First-principles data

According to DFT (r2SCAN), AlNi6Fe5 (#71) (+1.5% uniaxial strain along [001]) has a magnetic moment of 1.44 μB per atom.
At the DFT (LDA) level, B20 manganese monogermanide (spins parallel) shows a magnetic moment of 0.52 μB per atom. In experiments on MnGe (B20, P213), the saturation moment per atom is 0.95 μB (in a saturating field, 5 K, approximate; field-induced technical saturation above about 13 T, helimagnet, magnetization curves).
According to HLE17, Ni2SiO4 (Fd-3m) has a magnetic moment of 0.57 μB per atom.
According to DFT (r2SCAN), AgNiB2Cl8 (#164) has a magnetic moment of 0.08 μB per atom.
According to DFT (r2SCAN), In3Cu2Ti3 (#189) (-0.8% biaxial strain in the (0001) plane) has a magnetic moment of 0.12 μB per atom.
According to DFT-PBEsol, MnFeCo4Ga2 (P4/mmm) has a magnetic moment of 1.14 μB per atom.
At the DFT (r2SCAN) level, double perovskite SmNaCs2Cl6 (at 4 GPa) shows a magnetic moment of 0.50 μB per atom.
According to DFT-PBEsol, Co3Ru4Mo (#35) (at 1.5 GPa) has a magnetic moment of 0.16 μB per atom.